Calculated properties

crystal, space group, functional, ρλ along the worst axis [×10⁻¹⁶ Ω m²]
Ca-Pt-Al compound Ca3Pt5Al6, "Pmmn, #59", r2SCAN, 60.4